Simulation summary

According to HSE06, Rb2PdUO5 (P4/mmm) has a theoretical smallest valence-to-conduction band separation at the same k-point of 2.93 eV.

At the r2SCAN+rVV10 level, UO2(OH)2·H2O (C2/c) shows a theoretical smallest valence-to-conduction band separation at the same k-point of 2.92 eV.

At the HSE06 level, Na3InCl6 (Cmcm) shows a theoretical smallest valence-to-conduction band separation at the same k-point of 5.08 eV.

At the r2SCAN+U level, Ge2O3(SO4) (#1) shows a theoretical smallest valence-to-conduction band separation at the same k-point of 3.71 eV.

At the HSE06 level, Rb2NaLuBr6 (#14) shows a theoretical smallest valence-to-conduction band separation at the same k-point of 5.86 eV.

At the HSE06 level, AuAlS2 (#154) shows a theoretical smallest valence-to-conduction band separation at the same k-point of 3.32 eV.

At the HSE06 level, Ba2Sn (#225) shows a theoretical smallest valence-to-conduction band separation at the same k-point of 0.50 eV.

According to r2SCAN, Na3AgO2 (#72) has a theoretical smallest valence-to-conduction band separation at the same k-point of 1.72 eV.

According to PBE0, PbLuAgF6 (Imm2) has a theoretical smallest valence-to-conduction band separation at the same k-point of 5.91 eV, a theoretical SOC-corrected band gap of 5.63 eV, a ρ of 7.30 g/cm3 and an E_compound − E_competing phases of 21 meV per atom.

According to HSEsol, MgBeTe2 (#122) has a theoretical smallest valence-to-conduction band separation at the same k-point of 2.71 eV, a ρ of 4.44 g/cm3 and an E_compound − E_competing phases of 37 meV per atom.

According to HSE06, MgS (magnesium sulfide) (#194) has a theoretical smallest valence-to-conduction band separation at the same k-point of 4.00 eV.

At the HSE06 level, K2BaS2 (P-3m1) shows a theoretical smallest valence-to-conduction band separation at the same k-point of 3.60 eV.

At the HSE06+D3 level, RbAuCO3 (#65) shows a theoretical smallest valence-to-conduction band separation at the same k-point of 1.82 eV, a ρ of 5.97 g/cm3 and an E_compound − E_competing phases of 39 meV per atom.

At the PBE level, La2O2Se (lanthanum oxyselenide) (#164) shows a theoretical smallest valence-to-conduction band separation at the same k-point of 2.52 eV.

According to HSEsol, AgBSe2 (#122) has a theoretical smallest valence-to-conduction band separation at the same k-point of 2.46 eV, a ρ of 6.21 g/cm3 and an E_compound − E_competing phases of 20 meV per atom.

According to HSE06, KLuF4 (potassium lutetium tetrafluoride) (#11) has a theoretical smallest valence-to-conduction band separation at the same k-point of 9.41 eV.